r2SCAN+rVV10 run on C12H12N2O8S (P-1) finished: E_hull = 184 meV/atom, E_coh = 4.98 eV atom⁻¹, density = 1.76 g/cm^3
r2SCAN run on SrCu5Si2 (Immm) finished: N(E_F) = 0.36 per eV per atom
r2SCAN run on Nb3GeB (Cmcm, No. 63) finished: shortest Nb–B bond length = 2.21 Å, shortest Nb–Ge bond length = 2.64 Å
HSE06 run on SnRb2Te2S (P-1, No. 2) finished: computed direct band gap = 2.53 eV, computed band gap including spin-orbit coupling = 2.25 eV, computed min. direct gap (incl. SOC) = 2.37 eV
r2SCAN+rVV10 run on Sr6Si2ON (Fm-3m, No. 225) finished: formation energy from the elements = -1.07 eV atom⁻¹
r2SCAN+U+rVV10 run on TiGeO3 (R-3, No. 148) finished: bulk modulus divided by modulus of rigidity = 1.69, compressional wave velocity = 4.66 km s⁻¹, S-wave velocity V_S = 2.68 km s⁻¹, average sound speed v_avg = 2.98 km s⁻¹, Debye temp. = 369 K, glass limit of κ_lat = 0.97 W m-1 K-1
r2SCAN run on MnHf6Si2 (P-62m, No. 189) finished: shortest Hf–Mn bond length = 2.60 Å, shortest Hf–Si bond length = 2.79 Å
r2SCAN+rVV10 run on V3NbO10 (P-4m2, No. 115) finished: niobium electric field gradient (V_zz) = 3.61 ×10²¹ V/m², η of the EFG at Nb = 0.00, magnitude of the Nb quadrupole coupling constant = 27.9 MHz, Nb NQR frequency ν_NQR (highest line) = 4.66 MHz
r2SCAN run on Sr-hardystonite (strontium zinc silicate) finished: electron density-of-states effective mass = 0.45 m_0, conduction band effective density of states N_c at 300 K = 7.6e+18 cm⁻³, energy separation between the two lowest conduction bands = 1.86 eV, hole effective mass m_p* = 2.8 m_0, density of states effective mass of holes = 2.8 m_0, effective valence band density of states (300 K) = 1.2e+20 cm⁻³
r2SCAN + spin-orbit coupling run on Ca5As8 (C2/m, No. 12) finished: VB spin splitting = 0.00 meV, spin-splitting parameter α of the valence band = 0.00 eV Å, spin splitting Δ_CB = 0.00 meV, conduction-band spin-splitting coefficient α = 0.00 eV Å
r2SCAN+rVV10 run on Bi5ZnK6 (Pmmn, No. 59) finished: zinc electric field gradient (V_zz) = 9.21 ×10²¹ V/m², η of the EFG at Zn = 0.62, magnitude of the Zn quadrupole coupling constant = 27.2 MHz, Zn NQR frequency ν_NQR (highest line) = 7.65 MHz
r2SCAN+rVV10 run on InScMgTe3 (Cmcm, No. 63) finished: E_hull = 79 meV/atom, E_coh = 3.64 eV atom⁻¹, density = 5.22 g/cm^3, heat of formation with spin-orbit effects included = -0.928 eV atom⁻¹